CuCoMn2Se4 (I-4) was studied in HSE06, where its Eg^HSE06 equals 0.00 eV.

Within HSE06, ordered Sn0.2Ge0.8Te (R3m) is found to have an Eg^HSE06 of 0.63 eV.

Within HSE06, Li9Mn4Ti3O16 (R3) is found to have an Eg^HSE06 of 1.32 eV.

SrFeScO4 (R3m) was studied in HSE06, where its Eg^HSE06 equals 3.24 eV.